r²SCAN+D3(BJ) gives ZrVTe4 (space group P2/m, #10) an average interlayer spacing of 6.597 Å. HSE06 hybrid DFT gives Pb substituting for In in a sheet of InSbSe3 (1 in 4) a theoretical widest gap in the density of states around E_F of 0.676 eV and a theoretical HOMO-LUMO gap of 0.000 eV. r2SCAN meta-GGA predicts that Si substituting for Ga (next to 1 In, 1 S and 2 Se) in a sheet of InGa3Se3S (1 in 12) has an a-axis lattice constant of 3.791 Å, a lattice constant b of 6.629 Å, a vertical distance between the top and bottom atoms of 5.095 Å, an average distance from the impurity site to the 4 nearest atoms of 2.388 Å and a per-atom area change ΔA/A_0 of 1.082 %. r2SCAN meta-GGA predicts that a neutral H interstitial in RbCrCl3 (space group C2/c) (40-atom cell) (remark: not the ground state) has a net spin magnetic moment per cell of 31 μ_B and a largest local magnetic moment (spin contribution) of 3.578 μ_B. HSE06 hybrid DFT gives the (001) surface of MgZnSi2O6 (space group C2/c) (9.9 Å film) a conduction band minimum below the vacuum level of 3.4 eV. EAM (force field) predicts that Ta3W (space group P4/mmm, #123) has a G_H of 82.46 GPa, a modulus of elasticity (Hill average) of 219.6 GPa, a mixing energy relative to W and Ta in the Im-3m structure of -5.564 meV per atom, an isotropic Poisson ratio (VRH) of 0.331, a longitudinal sound velocity v_l (polycrystalline) of 4.336 km s⁻¹ and a transverse acoustic velocity v_T in polycrystalline form of 2.177 km s⁻¹. r2SCAN meta-GGA predicts that the (110) face of VPt4Pd2 (space group C2/m, #12) (slab thickness = 10.5 Å) has a mean NN distance of 2.567 Å, a slab thickness between the outermost nuclei of 9.598 Å and a minimum distance between any two atoms of 2.399 Å. HSE06 hybrid DFT predicts that bismuth incorporated on the chromium sublattice (Bi_{Cr}) (site 2 of 2) in Cr2MoVO6 (space group R3, #146) (1 of 8 replaced) (remark: doubtful: it relaxed to a cell whose proportions differ from the given one's by over 8%) has a substitution energy E_sub of 5.2 eV. HSE06 hybrid DFT gives the (001) face of ordered CaSe0.8Te0.2 (space group I4/m, #87) (slab thickness = 9.0 Å) a surface energy σ of 0.4 J/m2. r2SCAN meta-GGA gives LaNiAgSi2 (space group P4/nmm, #129) an a-axis lattice constant of 4.206 Å, a c-axis length of 10.04 Å, a ρ_calc of 6.761 g/cc, a mean NN distance of 2.567 Å and a minimum distance between any two atoms of 2.332 Å. PET-OMat-S (machine-learned potential) predicts that the (100) face of ordered Zr0.5Ti0.5Si2 (space group Pmma, #51) (slab thickness = 3.6 Å) has a surface energy σ of 1.5 J/m2. r²SCAN+D3(BJ) gives the (11-20) surface of BaSrPdAl (space group R3m) (11.0 Å film) a theoretical bandgap of 0.0 eV.